clean Mo(100) + 7.6 S/nm², recoil ejection of MoS from the surface, kick along the outward normal to the group MoS as a whole with ligands that it shared with its neighbours, which has 9 Mo-Mo, 3 Mo-S and 4 S-Mo bonds to the surface and whose Mo lies 1.25 Å below the highest atom, 0.79 nm² cell at 0 K, one trajectory after a recoil of 10.25 eV by r2SCAN molecular dynamics -> magnetic moment summed over the atomic spheres of the MoS at 14.51 fs 0.00 Bohr magnetons, magnetic moment summed over the atomic spheres of the MoS at 29.52 fs 1.70 Bohr magnetons, magnetic moment summed over the atomic spheres of the MoS at 45.95 fs 2.19 Bohr magnetons, magnetic moment summed over the atomic spheres of the MoS at 64.47 fs 2.33 Bohr magnetons, magnetic moment summed over the atomic spheres of the MoS at 86.5 fs 2.81 Bohr magnetons, magnetic moment summed over the atomic spheres of the MoS at 111.7 fs 2.92 Bohr magnetons